Computed values

| formula | space group | system | theory | result |
|---|---|---|---|---|
| Pd2AuSn | P4/mmm | - | PBEsol | density of states within about 0.4 eV of the Fermi level 0.497 states/eV per atom |
| rhombohedral Ta2V3Ni | R-3m, #166 | Nb-on-Ta substitution, 1 in 8 | HSE06 | density of states within about 0.4 eV of the Fermi level 0.808 states/eV per atom |
| monoclinic Ce2AuP2O | C2/m, #12 | - | PBEsol | density of states within about 0.4 eV of the Fermi level 2.470 states/eV per atom; spin polarisation near the Fermi level 56.60 %; largest spin moment on one atom 0.626 μB |
| cubic PtAg3 | Pm-3m, #221 | Bi-on-Ag substitution, 1 in 24 | r2SCAN | density of states within about 0.4 eV of the Fermi level 0.258 states/eV per atom |
| tetragonal SrMo2Si2C | P4/mmm, #123 | N-on-C substitution, 1 in 4 | r2SCAN | density of states within about 0.4 eV of the Fermi level 0.456 states/eV per atom |
| trigonal Hf3Rh2In3 | P31m, #157 | neutral Rh-on-Hf antisite, 48-atom cell | r2SCAN | density of states within about 0.4 eV of the Fermi level 0.436 states/eV per atom |
| C14 Laves phase BaMg2 | - | - | LDA | density of states within about 0.4 eV of the Fermi level 0.848 states/eV per atom |
| RhIn4 | P2/m | neutral In-on-Rh antisite, 30-atom cell | r2SCAN+SOC | density of states within about 0.4 eV of the Fermi level 0.458 states/eV per atom |
| Sr4PtAg | P4/mmm | Cd substituting for Ag, 1 in 4 | r2SCAN | density of states within about 0.4 eV of the Fermi level 0.718 states/eV per atom |
| trigonal Y2Zn6Ge3 | P31m, #157 | neutral Ge vacancy, 33-atom cell | PBEsol | density of states within about 0.4 eV of the Fermi level 0.270 states/eV per atom |
| Pt5S2Se3Te5 | P3m1 | neutral Se vacancy (site 2 of 3), 60-atom cell | rVV10 | density of states within about 0.4 eV of the Fermi level 0.359 states/eV per atom |
| V5RuSi2 | P-4m2 | Al substituting for Si, 1 in 8 | r2SCAN | density of states within about 0.4 eV of the Fermi level 0.577 states/eV per atom |
| tetragonal ScRh2PtB | P4/mmm, #123 | neutral Rh-on-Pt antisite, 30-atom cell | r2SCAN | density of states within about 0.4 eV of the Fermi level 0.345 states/eV per atom |
| trigonal Hf5TaC2 | P3m1, #156 | - | LDA | density of states within about 0.4 eV of the Fermi level 0.801 states/eV per atom |
| V2Al3 | C2/m | neutral Al vacancy (12-fold site), 30-atom cell | r2SCAN | density of states within about 0.4 eV of the Fermi level 0.556 states/eV per atom |
| tetragonal CePdGa6 | P4/mmm, #123 | - | LDA | density of states within about 0.4 eV of the Fermi level 1.522 states/eV per atom |